First-principles data

- Zn2Pt3O8 (C2/m): r2SCAN+U volumetric mass density 9.32 g/cc, decomposition energy ΔE<sub>d</sub> (compound minus competing phases) 40 meV per atom
- Y<sub>3</sub>GaS<sub>6</sub> (No. 36): AMSET without the carriers' screening of phonons (r2SCAN's bands fitted to HSE06's, with spin-orbit coupling) AMSET-calculated electron mobility μ<sub>e</sub> at 900 K 4 cm²/Vs, maximum n-type power factor at 900 K (AMSET) 7.0 μW/(cm K²), thermoelectric power from AMSET for 10¹⁹ electrons/cm³ at 900 K -504 μV K⁻¹, peak dimensionless figure of merit for electron carriers at 900 K with an assumed phonon thermal conductivity κ<sub>ph</sub> 0.52, AMSET electron mobility along the second-best axis at 900 K 3 cm²/Vs, polar optical phonon scattering rate of electrons in the pure crystal at 900 K 456.7 per ps